β-Si3N4 (P63/m), vanadium (V, which isn't a vacancy) on Si's site, charge 0, spin 1/2, about Cs symmetry, nucleus: N with 3 Si at 1.73 to 1.74 Å, 4.22 Å from the atom with the most spin, mean of 2 alike by hybrid DFT (HSE06) → ¹⁴N A-tensor eigenvalue of smallest magnitude 0.59 MHz, nitrogen-14 hyperfine interaction tensor eigenvalue with the middle absolute value 0.61 MHz, principal ¹⁴N hyperfine coupling constant of largest magnitude 0.97 MHz, core-polarization correction to the ¹⁴N Fermi-contact hyperfine coupling -0.02 MHz
hexagonal gallium(III) nitride, N-Fe pair (N<sub>i</sub>–Fe<sub>Ga</sub>), charge 0, spin 2, about Cs symmetry, nucleus: N with 1 N at 1.31 Å, 1 Fe at 1.77 Å and 1 Ga at 1.86 Å, part of the defect, 1.77 Å from the atom with the most spin by hybrid DFT (HSE06) → ¹⁴N A-tensor eigenvalue of smallest magnitude 0.94 MHz, nitrogen-14 hyperfine interaction tensor eigenvalue with the middle absolute value -3.99 MHz, principal ¹⁴N hyperfine coupling constant of largest magnitude 12.8 MHz, core-polarization correction to the ¹⁴N Fermi-contact hyperfine coupling -1.91 MHz
wurtzite AlN (P63mc), Zr on Al's site next to a vacancy of N, charge -1, spin 1/2, about Cs symmetry, nucleus: N with 4 Al at 1.87 to 1.95 Å, 3.52 Å from the atom with the most spin, mean of 2 alike by hybrid DFT (HSE06) → ¹⁴N A-tensor eigenvalue of smallest magnitude 21.6 MHz, nitrogen-14 hyperfine interaction tensor eigenvalue with the middle absolute value 21.8 MHz, principal ¹⁴N hyperfine coupling constant of largest magnitude 29.0 MHz, core-polarization correction to the ¹⁴N Fermi-contact hyperfine coupling -2.01 MHz